PBEsol gives ordered MgS0.5Te0.5 (P3m1, trigonal) ((0001) biaxial strain, ε = -1%) (remark: without LO-TO splitting) a highest Γ-point phonon frequency of 366 cm^-1.